Calculated properties

| formula | symmetry | observed | theory | remark | formation energy [eV/atom] |
|---|---|---|---|---|---|
| WMo3Te8 | Imm2, no. 44 | - | LDA | doubtful: it includes the strain energy of another functional's geometry | -0.2 |
| Cu2HN | R3m, no. 160 | - | PBE | - | 0.6 |
| Co3NiSi8 | Pm-3m, no. 221 | - | LAK | - | -0.2 |
| AgP2SbSe6 | C2, no. 5 | - | MACE-MPA-0+D3(BJ) (machine-learned potential) | - | -0.2 |
| Zr2SeS | Imm2, no. 44 | - | LAK | doubtful: it includes the strain energy of another functional's geometry | -1.6 |
| PbSiSb2 | R3m, no. 160 | - | PBE+D3(BJ) | - | 0.3 |
| trigonal barium disilicide | - | BaSi2 (Pnma): formation enthalpy = -36.6 kcal/mol, or -0.529 eV/atom (298 K) | PBEsol | - | -0.4 |
| In5P4As | I-4m2, no. 119 | - | PBE | - | -0.2 |
| Al4SbAs3 | P-43m, no. 215 | - | PBE+D3(BJ) | doubtful: it includes the strain energy of another functional's geometry | -0.3 |
| KInClBr | Amm2, no. 38 | - | optB88-vdW | - | -1.6 |
| CaZn9Co2 | P6/mmm, no. 191 | - | PET-OMat-S (machine-learned potential) | doubtful: it relaxed to a cell whose proportions differ from the given one's by over 8% | -0.1 |
| B2 TaRu | Pm-3m, no. 221 | - | PBEsol | - | -0.2 |
| InSc3O6 | R3, no. 146 | - | revTPSS | doubtful: it includes the strain energy of another functional's geometry | -3.0 |
| Li2TaNbO6 | Pmm2, no. 25 | - | PBEsol | - | -2.7 |
| Al4As3P | P-43m, no. 215 | - | LDA | - | -0.5 |
| BaCaOS | R3m, no. 160 | - | revTPSS | doubtful: it includes the strain energy of another functional's geometry | -2.3 |